{"formula": "a regular C-C bond with added F near the interface of SiO2 on the polar faces of 4H-SiC (model 4)", "case": "1.1 Å into the 4H-SiC from interface 1, the Si face, (0001), of 4H-SiC against SiO2", "xc": "r²SCAN", "remark": "one site in one model; the passivant doesn't stay bonded at the defect; the defect moves or rebonds away from this site; its depth differs with its charge; the same calculation in HSE06 missed its lab check", "transition level above valence band of 4H-SiC (+1/-1) [eV]": 0.85}
{"formula": "a-InGaZnO (In:Ga:Zn = 3:2:1)", "case": "O atom (neighbours Zn at 2.08 Å (which has 4 O), In at 2.15 Å (6 O), In at 2.18 Å (6 O), In at 2.23 Å (6 O); 2.7 Å from the defect) at an O vacancy (charge +2; the missing O was bonded to 1 Ga and 3 Zn; nearest metals Zn at 2.4 Å, Zn at 2.5 Å, Zn at 2.6 Å, Ga at 2.7 Å and In at 3.1 Å)", "xc": "r2SCAN ΔSCF", "remark": "not checked against measurements; a learned potential made the glass; without the cell's charged background, about 0.2 eV higher per unit of positive charge", "core-level O 1s binding-energy shift (relative to its element's mean in the defect-free film) [eV]": -0.11}
{"formula": "a-InGaZnO (In:Ga:Zn = 5:1:6)", "case": "Ga atom (bonded to 5 O; 3.39 Å from the defect) at an O vacancy holding one H (charge -1; as H on metal; the missing O was bonded to 2 In and 2 Zn; nearest metals Zn at 1.8 Å, In at 1.9 Å, In at 1.9 Å, Zn at 2.5 Å and Zn at 3.1 Å)", "xc": "r²SCAN", "remark": "not checked against measurements; a learned potential made the glass; the structure isn't a minimum in HSE06; metals trap two of the electrons, and in HSE06 such forms are almost never as stable as charge +1; without the cell's charged background, about 0.2 eV higher per unit of positive charge; with the core hole its sign may differ", "initial-state Ga 1s binding-energy shift (relative to its element's mean in the defect-free film) [eV]": 0.26, "initial-state Ga 1s binding-energy shift (relative to the same atom without the defect) [eV]": 0.14}
{"formula": "aqueous oxidation of the Si-Si bond of SiH-Si at a corner of a ten-atom cage cut from silicon and capped with H, as on a (111) face (a cluster model of silicon) by peracetic acid with HF", "case": "3 further explicit waters, etchant at 1 mol/L, its parts already together, multistep oxidation", "xc": "r2SCAN-D4/SMD//B3LYP-D4", "remark": "this method missed its lab check; in ωB97M-V/SMD it lies below a neighboring minimum, so is no barrier from that side", "Gibbs energy of the first transition state relative to the separated reactants (Si-O forms and H transfer, 25 °C) [kJ/mol]": 99.7}
{"formula": "OH-passivated Si(111) with one OH per outermost Si atom", "case": "etch step (*Si)3Si(OH) + HF(g) → (*Si)2SiF(OH) + *SiH (HF breaking the Si-Si back bond), 1.15 nm² cell", "xc": "HSE06-D3(BJ)//r2SCAN+rVV10", "remark": "not checked against measurements", "adsorption energy before reaction (negative if bound) [eV]": -0.74, "reaction energy (from the separated reactants to the product) [eV]": -0.57}
{"formula": "reaction W(CO)6(g) + chd(g) → W(s) + C6H6(g) + 1/2 CHCCHCHCCH(g) + 3 CO2(g)", "case": "chd: 1,3-cyclohexadiene", "xc": "optB88-vdW//rev-vdW-DF2", "remark": "this method missed its lab check, putting depositions too far uphill", "electronic reaction energy [eV]": 0.18, "reaction free energy with each gas at 1 bar (200 °C) [eV]": -1.24, "reaction free energy with each gas at 1 bar (300 °C) [eV]": -1.52, "reaction free energy with each gas at 1 bar (400 °C) [eV]": -1.80}
{"formula": "OH-terminated m-HfO2(001) (7.6 bridging OH nm⁻²)", "case": "C atom (bonded to 2 H, O and C) of intact adsorbed EtOH, coverage 0.95 per nm²", "xc": "PBEsol ΔSCF on r2SCAN+rVV10 geometries", "remark": "its lab check passed, but had no case like this", "core-level C 1s binding energy (from the vacuum level of the adsorbate-free surface, calibrated to one measured line) [eV]": 292.04}
{"formula": "dissociation of adsorbed CH3CH(CH3)OH into adsorbed CH3CH(CH2)OH and H on CH2CHCHCH2-precovered Ru(0001) (2.0 CH2CHCHCH2 per nm²)", "case": "1.02 nm² cell", "xc": "RPBE//rev-vdW-DF2", "remark": "the reactant is unbound in this method, so this means little", "activation barrier from the adsorbed reactant [eV]": 1.06}
{"formula": "otherwise unpassivated AlSb(110) surface", "case": "reaction H* + H* → H2(g) (recombinative desorption) at two top atoms that face each other across a trough (Al-H and Sb-H), 1.61 nm² cell", "xc": "transition-state theory on rev-vdW-DF2//r2SCAN+rVV10", "remark": "r2SCAN+rVV10 missed its lab check on barriers", "log10 of the rate constant of crossing the barrier in s⁻¹ (400 °C)": 9.3, "log10 of the rate constant of crossing the barrier in s⁻¹ (550 °C)": 9.9, "log10 of the rate constant of crossing the barrier in s⁻¹ (700 °C)": 10.4}
{"formula": "4H-carborundum", "case": "chlorine-fluorine pair (Cl_C–F_i), 4H polytype, charge +1, spin 1/2, on the hexagonal site of C, about C1 symmetry, nucleus: F with 1 Si at 1.75 Å, part of the defect, 2.81 Å from the atom with the most spin", "xc": "HSE", "net spin on the atom (in its Voronoi cell) [electrons]": 0.006}
{"formula": "OH-containing amorphous SiO2 (OH/Si molar ratio 1/6, cell composition Si36O75H6)", "case": "reaction Si-O + CH3OH → Si-OCH3 + H-O of one molecule with one Si-O bond, at one 1.62 Å bond picked as typical, with the attacked Si bonded to 4 O, and the leaving O to 2 Si at an angle of 128° to the bond", "xc": "transition-state theory on r2SCAN+rVV10", "remark": "not checked against measurements; the glass is a bond-switching model; the highest of 2 saddles; rough, as the saddle's unstable mode wasn't resolved; a higher saddle may lie on the way; no tunnelling or back reaction", "log10 of the prefactor in s⁻¹ (including the zero-point term, 25 °C)": 13.7, "log10 of the rate constant in s⁻¹ (once the molecule is beside the bond, 400 °C)": 0.7, "log10 of the rate per bond in s⁻¹ (in equilibrium with the gas at 1 bar, 400 °C)": -8.4, "log10 of the prefactor in s⁻¹ (including the zero-point term, 400 °C)": 13.3, "log10 of the rate constant in s⁻¹ (once the molecule is beside the bond, 900 °C)": 5.9, "log10 of the rate per bond in s⁻¹ (in equilibrium with the gas at 1 bar, 900 °C)": -3.2}
{"formula": "a-InGaZnO (In:Ga:Zn = 1:3:6)", "case": "Zn atom (bonded to 4 O; 2.89 Å from the defect) at an O vacancy with one H 4.2 Å away (charge -1; as H on metal; the missing O was bonded to 1 Ga and 3 Zn; the metals nearest to the vacant site are Zn at 1.4 Å, Zn at 1.4 Å, Zn at 1.6 Å, Zn at 3.4 Å and Zn at 3.4 Å)", "xc": "r²SCAN", "remark": "not checked against measurements; a learned potential made the glass; metals trap two of the electrons, and in HSE06 such forms are almost never as stable as charge +1; without the cell's charged background, about 0.2 eV higher per unit of positive charge; with the core hole its sign may differ", "initial-state Zn 1s binding-energy shift (relative to its element's mean in the defect-free film) [eV]": 0.09, "initial-state Zn 1s binding-energy shift (relative to the same atom without the defect) [eV]": -0.07}
{"formula": "TiN(111), with a full layer of NH in the places of the next N", "case": "Hf atom (bonded to 4 F, and to 3 N of the surface) of intact adsorbed HfF4, coverage 1.08 per nm²", "xc": "RPBE ΔSCF on r2SCAN+rVV10 geometries", "remark": "its lab check passed, but had no case like this; an idealized termination; its calibration, in a metal, may not carry over; less sure for a transition metal in a compound", "core-level Hf 4f7/2 binding energy (from the Fermi level, calibrated to one measured line) [eV]": 16.10}
{"formula": "w-aluminium nitride", "case": "boron-calcium pair (B_Al–Ca_Al), charge +1, spin 1, about C1 symmetry, nucleus: Al with 4 N at 1.83 to 1.91 Å, 1.91 Å from the atom with the most spin", "xc": "PBEsol on HSE06 geometries", "quadrupole coupling eQVzz/h of ²⁷Al [MHz]": 5.58, "net spin on the atom (in its Voronoi cell) [electrons]": 0.002}
{"formula": "bare rutile-phase TiO2(110) slab", "case": "reaction Ti(tfac)3* + Htfac(g) → Ti(tfac)4* + H* (on O) (tfac = trifluoroacetylacetonate) at a top Ti atom (originally bonded to 5 O), 1.15 nm² cell", "xc": "ωB97M-V//r2SCAN+rVV10", "remark": "not checked against measurements; a state may be metastable; crowded by its periodic images; sensitive to the slab's thickness", "reaction energy of the ligand's uptake [eV]": -1.13}
{"formula": "vanadium-doped germanium (Fd-3m) with a substitutional dopant concentration of 3.4×10²⁰ cm⁻³ (0.781 at.%)", "case": "periodic array of neutral dopants, at the undoped r2SCAN lattice, no spin-orbit coupling, conduction band edge taken at L", "xc": "LAK on r2SCAN geometries", "remark": "not checked against measurements", "Fermi level below the valence band edge (undoped host with as many holes in jellium) [eV]": 0.208}